Compound & Space group & Theory & Bulk modulus [GPa] \\
\hline
NaLiZn2I6 & Cm & PET-MAD-S 1.6 (machine-learned potential) & 15 \\
In$_{2}$Sc$_{3}$P$_{5}$ & C2/m, #12 & PET-OMAD-S (machine-learned potential) & 91 \\
TiSiC$_{2}$ & P$\bar{4}$m2, #115 & MACE-MPA-0 (machine-learned potential) & 169 \\
CsNaK$_{4}$I$_{6}$ & C2/m, #12 & PET-OMAD-S+D3(BJ) (machine-learned potential) & 14 \\
LaAg$_{4}$In & Cmmm, #65 & PET-OMAD-S (machine-learned potential) & 80 \\
MgHg$_{2}$Te$_{3}$ & Imm2, #44 & PET-OMat-S (machine-learned potential) & 32 \\
Ga3BN2P2 & P-4m2 & MACE-MPA-0 (machine-learned potential) & 93 \\
CsLaSeTe & R3m, #160 & GGA-PBEsol & 30 \\
TaAl$_{2}$W$_{3}$ & P4/mmm, #123 & HSE & 225 \\
TiHfW$_{2}$N$_{4}$ & Pmm2, #25 & GGA-PBEsol & 332 \\
Fe$_{6}$Co$_{4}$NiPd & C2/m, #12 & GGA-PBEsol & 209 \\
AgCuAl2Se4 & I-42m & GGA-PBEsol & 68 \\
TaNb$_{3}$C$_{2}$Sb$_{2}$ & P3m1, #156 & PET-OMat-S (machine-learned potential) & 171 \\
Hf$_{3}$TiCN$_{3}$ & Pmmm, #47 & HSE & 275 \\
Mg3ScGaO6 & R3m & GGA-PBEsol & 147 \\
Nb$_{2}$IrCo$_{5}$ & Amm2, #38 & GGA-PBEsol & 275 \\